formula & space group & system & functional & nearest-neighbor distance of Pd at the dislocation core [Å] & Löwdin charge on Pd at the dislocation core [e] & separation between the most favourable binding site and the centre of the dislocation core [Å] & percentage excess in Voronoi volume at its preferred site in the pristine core [%] \\
\hline
W & Im-3m & Pd on W's site at the 1/2⟨111⟩ screw dislocation, Burgers vector 1/2⟨111⟩, line along ⟨111⟩, one defect per 8.2 Å of line & PBEsol & 2.67 & 0.32 & 1.6 & 3.4 \\
Rh (elemental rhodium) & No. 225 & substitutional Pd on the Rh site at the 1/2⟨110⟩ 60° dislocation, b = 1/2⟨110⟩, ξ ∥ ⟨110⟩, (111) glide plane, defect repeated periodically every 8.0 Å along the line & PBEsol & 2.61 & 0.22 & 3.0 & 7.3 \\